Computed values

When an In atom (bonded to 5 O and 1 H; to 5 O without the defect; 2.04 Å from the defect) at interstitial H (charge -1; as H on metal; nearest metals In at 1.8 Å, In at 2.0 Å, In at 3.3 Å, Zn at 3.4 Å and Ga at 3.4 Å) in low-density amorphous InGaZnO4 (5.53 g/cm³) is calculated with r2SCAN (remark: such values missed their lab check, which had only other elements; a learned potential made the glass; usually not the lowest form at this charge), the ¹¹⁵In nuclear quadrupole coupling constant (C_Q) is 165 MHz and the asymmetry parameter η of the electric field gradient tensor is 0.68.